Computed values

GGA-PBEsol gives Y2Lu2O3S3 (space group Pm) a formation energy from the elements of -2.8 eV atom⁻¹.